DFT-r2SCAN gives MnTi3Tl2O9 (C2/m, No. 12) a magnetic moment of 0.20 μB/atom. DFT (LDA) gives Mn5O8 (C2/m, No. 12) a magnetic moment of 0.08 μB/atom. DFT-r2SCAN predicts that Co3Rh2Ir (Cm, No. 8) (+6.75% shear strain between [010] and [001]) has a magnetic moment of 1.29 μB/atom. When InMnNi2 (Fm-3m) is measured, the saturation moment per atom is 1.11 μB (L21, spontaneous magnetisation at 4.2 or 5 K). DFT-PBEsol gives Heusler InMnNi2 a magnetic moment of 1.06 μB/atom. DFT-PBEsol gives Pb2Ru2Gd (I4/mmm, No. 139) a magnetic moment of 1.40 μB/atom. DFT-PBE predicts that Ni2Pd3Co (Amm2, No. 38) has a magnetic moment of 0.75 μB/atom. PBE+U gives weberite-type GaCoNa2F7 a magnetic moment of 0.27 μB/atom. DFT-PBE predicts that NiCo2V3Si3 (P3m1, No. 156) has a magnetic moment of 0.06 μB/atom. PBE+U predicts that GdAsP2 (C2/m, No. 12) has a magnetic moment of 0.89 μB/atom. DFT-PBEsol predicts that FeLiAs (P4/nmm, No. 129) (on the lattice of MnFeAs) has a magnetic moment of 0.00 μB/atom. PBE+U predicts that NiAgY4O8 (Cmmm, No. 65) has a magnetic moment of 0.07 μB/atom. DFT (LDA) predicts that Fe2BiLaO6 (R3, No. 146) (+1% biaxial strain in the (0001) plane) has a magnetic moment of 0.00 μB/atom. DFT (LDA) predicts that CrMnGe2 (Fm-3m, No. 225) has a magnetic moment of 0.60 μB/atom. DFT-r2SCAN gives GaMnHgF6 (P321, No. 150) a magnetic moment of 0.59 μB/atom. DFT (LDA) gives MnCdSSe (Cm, No. 8) a magnetic moment of 0.00 μB/atom. DFT-PBE gives MnCdTe2 (Cm, No. 8) a magnetic moment of 0.00 μB/atom. DFT-PBE gives TiTaO4 (Cmmm, No. 65) (+1.5% biaxial strain in the (100) plane, other dimensions held) a magnetic moment of 0.13 μB/atom. RPBE predicts that RuLaCa2O6 (R-3, No. 148) (on the lattice of Ba2LaRuO6) has a magnetic moment of 0.30 μB/atom. DFT-PBE gives CoAg2Al (R-3m) a magnetic moment of 0.44 μB/atom. DFT-PBEsol gives MnTe (P6_3/mmc, No. 194) (+3% biaxial strain in the (11-20) plane) a magnetic moment of 0.00 μB/atom. SCAN predicts that CuNiCo2 (R3m, No. 160) has a magnetic moment of 1.05 μB/atom. DFT-r2SCAN predicts that NbHf2TiO8 (P2, No. 3) (-1.5% uniaxial strain along [010]) has a magnetic moment of 0.08 μB/atom. r2SCAN+D3(BJ) gives NbV2TiO8 (Cmmm, No. 65) (+2.4% biaxial strain in the (100) plane) a magnetic moment of 0.25 μB/atom. DFT-r2SCAN predicts that Fe2MoB4 (Immm, No. 71) has a magnetic moment of 0.31 μB/atom. DFT-PBEsol predicts that VSrEuO4 (I4mm, No. 107) (-2% uniaxial strain along [100]) has a magnetic moment of 1.11 μB/atom. DFT-PBEsol gives Pt6FeMn (P4/mmm, No. 123) a magnetic moment of 1.11 μB/atom. DFT-r2SCAN predicts that Co2Na3O4 (Cmcm, No. 63) has a magnetic moment of 0.33 μB/atom. DFT-PBEsol predicts that V2CuSe4 (Fd-3m, No. 227) (remark: not the ground state) has a magnetic moment of 0.42 μB/atom. DFT (LDA) predicts that LiCrTiO4 (Imma) (+1.6% biaxial strain in the (010) plane) has a magnetic moment of 0.00 μB/atom. DFT-PBEsol gives PdPtFe2 (Cmmm, No. 65) a magnetic moment of 1.61 μB/atom. MS2 gives Fe2OTe (R-3m, No. 166) (remark: not the ground state) a magnetic moment of 1.55 μB/atom. DFT (LDA) predicts that FePd2Co (P4/mmm, No. 123) has a magnetic moment of 1.36 μB/atom.